compound, symmetry, case, functional, resistivity at 300 K [μΩ cm]
YSc2S3, P-3m1, -, PBEsol, 25.3
Mo2NbCN2, "Amm2, no. 38", -, r2SCAN, 16.1
intermetallic LaMgAg2In2, "P-3m1, no. 164", -, PBEsol, 38.5
intermetallic ZrTiPd, "P4/mmm, no. 123", -, PBEsol, 32.8
intermetallic MgNi2In, "P6_3/mmc, no. 194", -, r2SCAN, 11.7
lanthanum scandium arsenide LaScAs, "P4/nmm, no. 129", -, r2SCAN, 61.1
intermetallic HfNiAl5, "P4/mmm, no. 123", -, PBEsol, 18.2
Sr2AgAl, Fm-3m, on the lattice of Sr2AgZn, PBEsol, 35.6
intermetallic LaYPtRh, "Amm2, no. 38", -, PBEsol, 19.8
intermetallic YCu2Ga3, "P6/mmm, no. 191", -, PBEsol, 17.8
intermetallic IrRh7, "Fm-3m, no. 225", -, PBEsol, 5.2
NbZrCB, "P4/mmm, no. 123", -, r2SCAN, 31.6